DFT results

| crystal | space group | method | remark | mixing enthalpy with respect to P4332 BaSi2 and P4332 SrSi2 [meV atom⁻¹] |
|---|---|---|---|---|
| ordered Ba0.75Sr0.25Si2 | R32 | HSE06 | doubtful: it includes the strain energy of another functional's geometry | 1.245 |